First-principles data

amorphous indium-zinc oxide (2:1 In:Zn), O atom (bonded to 2 In and 1 Zn at 1.86 to 2.10 Å), defect-free quenched configuration #6
functional: r²SCAN with semicore states
remark: such values missed their lab check; a learned potential made the glass
nuclear quadrupole coupling constant C_Q of ¹⁷O: 4.56 MHz

interstitial Si near the interface of Si4O5N2 on Si(001), 0.3 Å past interface 1 into the amorphous Si<sub>4</sub>O<sub>5</sub>N<sub>2</sub>, for q = +2 bound to 1 N + 3 Si, for q = -2 bound to 1 O + 2 Si
functional: DFT (r2SCAN)
remark: one site in one model; one charge is only metastable; includes a wider rearrangement of the stack; a charge may be bound only by the small cell; the same calculation in HSE06 missed its lab check
0/-1 trap level above the silicon valence band edge: 2.26 eV

aqueous cleavage of the Si-O bond of Si(OH)3-OC(O)CH3 (a cluster model of deposited SiO2) by water, neat H₂O, associative path, 3 added explicit H₂O
functional: ωB97M-V/C-PCM//B3LYP-D4
remark: this method missed its lab check
free energy of the pre-reaction complex with respect to the isolated reactants at 25 °C: 7.1 kJ mol⁻¹
Gibbs energy of activation Δ‡G for TS1 measured from the isolated reactants (formation of the Si-O bond, 25 °C): 39.4 kJ mol⁻¹
Gibbs free energy of the intermediate (adduct) relative to the separated reactants at 25 °C: 30.6 kJ mol⁻¹
ΔG of the product complex vs. separated reactants (25 °C): -5.2 kJ mol⁻¹

the aqueous cleavage of the Si-O bond of Si(CH3)(OH)2-OH (a cluster model of a low-k organosilicate) by water (helped by H3PO4), 3 further explicit waters, etchant at 1 mol/L, associative path
functional: B3LYP-D4/C-PCM
remark: this method missed its lab check
rise in G at 25 °C evaluated between the same two points as the ωB97M-V barrier: 79.1 kJ mol⁻¹